{"compound": "CsY3F10", "space_group": "No. 225", "method": "r2SCAN", "bulk modulus [GPa]": 97}